Calculated properties

amorphous In-Ga-Zn oxide (In:Ga:Zn = 1:4:1), Ga atom (bonded to 4 O; 2.47 Å from the defect) at interstitial H (charge -1; as a hydroxyl; nearest metals Ga at 2.5 Å, Ga at 2.7 Å, In at 2.7 Å, In at 2.7 Å and Zn at 2.8 Å)
functional: LAK on r²SCAN geometries
remark: such values missed their lab check; a learned potential made the glass; metals trap two of the electrons, and in HSE06 such forms are almost never as stable as charge +1; includes a lasting rearrangement of the glass
quadrupole coupling C_Q of ⁷¹Ga: 10.8 MHz

amorphous indium gallium oxide with an atomic In:Ga ratio of 1:2, Ga atom (bonded to 4 O; 1.53 Å from the defect) at an O vacancy (charge 0; the missing O was bonded to 3 Ga; nearest metals Ga at 1.5 Å, Ga at 1.6 Å, Ga at 2.6 Å, In at 3.1 Å and Ga at 3.4 Å)
functional: r2SCAN
remark: such values missed their lab check; a learned potential made the glass
quadrupole coupling C_Q of ⁷¹Ga: -9.1 MHz
field-gradient asymmetry η: 0.27

amorphous gallium zinc oxide with an atomic Ga:Zn ratio of 1:5, Ga atom (bonded to 4 O at 1.82 to 1.85 Å), quenched structure 3, no defects
functional: r2SCAN
remark: such values missed their lab check; a learned potential made the glass
quadrupole coupling C_Q of ⁷¹Ga: -7.5 MHz
field-gradient asymmetry η: 0.56

amorphous In-Ga-Zn-O (In:Ga:Zn = 1:3:2), Ga atom (bonded to 4 O; 3.70 Å from the defect) at an O vacancy with one H 2.6 Å away (charge -1; as H on metal; the missing O was bonded to 1 Ga and 3 Zn; the metals nearest to the vacant site are Ga at 1.5 Å, Zn at 1.7 Å, Zn at 1.8 Å, Zn at 3.0 Å and Ga at 3.3 Å)
functional: LAK on r²SCAN geometries
remark: such values missed their lab check; a learned potential made the glass; metals trap two of the electrons, and in HSE06 such forms are almost never as stable as charge +1
quadrupole coupling C_Q of ⁷¹Ga: -17.9 MHz

amorphous gallium zinc oxide with an atomic Ga:Zn ratio of 5:1, Ga atom (bonded to 6 O at 1.89 to 2.12 Å), quenched structure 8, no defects
functional: HSE06 on r²SCAN geometries
remark: such values missed their lab check; a learned potential made the glass; the sign means little, as η is near 1
quadrupole coupling C_Q of ⁷¹Ga: -17.0 MHz

amorphous indium gallium oxide with an atomic In:Ga ratio of 1:5, Ga atom (bonded to 6 O; 2.58 Å from the defect) at interstitial H (charge -1; as a hydroxyl; nearest metals Ga at 2.3 Å, Ga at 2.6 Å, In at 2.7 Å, Ga at 2.8 Å and Ga at 3.1 Å)
functional: r2SCAN
remark: such values missed their lab check; a learned potential made the glass; metals trap two of the electrons, and in HSE06 such forms are almost never as stable as charge +1
quadrupole coupling C_Q of ⁷¹Ga: -6.4 MHz
field-gradient asymmetry η: 0.15

amorphous Ga2O3, Ga atom (bonded to 4 O at 1.84 to 1.86 Å) (the higher in coupling of 2 such), defect-free, quenched sample 8
functional: r2SCAN
remark: such values missed their lab check; a learned potential made the glass
quadrupole coupling C_Q of ⁷¹Ga: 6.6 MHz
field-gradient asymmetry η: 0.65

amorphous Ga-Zn oxide (Ga:Zn = 2:1), Ga atom (bonded to 4 O; 3.52 Å from the defect) at an O vacancy (charge 0; the missing O was bonded to 2 Ga and 2 Zn; nearest metals Zn at 1.6 Å, Zn at 1.6 Å, Ga at 1.9 Å, Ga at 2.5 Å and Ga at 3.5 Å)
functional: HSE06 on r²SCAN geometries
remark: such values missed their lab check; a learned potential made the glass; the sign means little, as η is near 1
quadrupole coupling C_Q of ⁷¹Ga: 11.9 MHz